gallium vacancy near the interface of SiO₂ with the (1-100) surface of GaN, at a depth of 0.6 Å in the GaN from interface 2, with 3 N + 1 O as nearest neighbors; DFT-r2SCAN (remark: one site in one model; shallow levels aren't counted; includes a wider rearrangement of the stack; the carrier is trapped on other atoms nearby); equilibrium charge state with E_F = E_VBM of GaN 3 e; q (E_F at GaN CBM) 0.00 e
N vacancy in the near-interface region of Si₃N₄ on polar-face GaN, d = 3.9 Å into GaN, interface 1: Ga-polar GaN(0001)/Si₃N₄; DFT-r2SCAN (remark: one site in one model; shallow levels aren't counted); equilibrium charge state with E_F = E_VBM of GaN 1 e; q (E_F at GaN CBM) 0.00 e